DFT results

## Ba2NdAlO5 (space group P21, monoclinic)
DFT (r2SCAN) results
rms displacement at 298 K (Al, a): 0.075 Å
rms displacement at 298 K (Al, b): 0.077 Å
rms displacement at 298 K (Al, c): 0.070 Å
rms displacement at 298 K (O, a): 0.114 Å
rms displacement at 298 K (O, b): 0.127 Å
rms displacement at 298 K (O, c): 0.109 Å